Crystal & Space group & System & Method & Result \\
\hline
orthorhombic GaAu$_{5}$Sc$_{6}$ & Cmmm, #65 & (010) face, 7.1 Å thick film & vdW-DF3-opt1 & electron work function 3.9 eV \\
orthorhombic PdSrBa$_{2}$ & Immm, #71 & - & HSE & density of states N(E) averaged over approximately E$_{F}$ ± 0.4 eV 0.642 states/eV per atom \\
trigonal AlTaTi$_{2}$C$_{2}$ & P$\bar{3}$m1, #164 & Si$_{\mathrm{C}}$ defect (next to 3 Ta and 3 Ti), 1 in every 16 substituted & r²SCAN+SOC & substitution energy 4.2 eV \\
cubic CoPTe & P2$_{1}$3, #198 & - & GGA-PBEsol & single-crystal elastic constant C44 82.64 GPa; Poisson's ratio (Hill) 0.210; polycrystalline P-wave velocity 6.067 km/s; S-wave velocity of the polycrystalline material 3.675 km/s; Debye temperature from elastic wave velocities 480.2 K \\
tetragonal Ni$_{2}$Ir & I4/mmm, #139 & - & HISS & density of states N(E) averaged over approximately E$_{F}$ ± 0.4 eV 0.731 states/eV per atom; G$_{VRH}$ 116.7 GPa; aggregate Young's modulus Y (VRH) 306.9 GPa; single-crystal elastic constant C11 397.7 GPa; single-crystal elastic constant C12 224.6 GPa; single-crystal elastic constant C13 245.0 GPa \\
tetragonal Ga$_{6}$Zn$_{2}$Ba & P4/mmm, #123 & Li$_{\mathrm{Ga}}$ defect (10-fold site), 1 in every 24 substituted & PET-OMAD-S (machine-learned potential) & substitution energy -0.8 eV \\
hexagonal Pt$_{2}$Si$_{3}$ & P6$_{3}$/mmc, #194 & Ni$_{\mathrm{Pt}}$ defect, 1 in every 16 substituted & HSE & density of states N(E) averaged over approximately E$_{F}$ ± 0.4 eV 0.229 states/eV per atom \\
V4CrCo & P4/mmm & (110) surface, 4.1 Å film & r²SCAN & density of states N(E) averaged over approximately E$_{F}$ ± 0.2 eV 1.652 states/eV per atom \\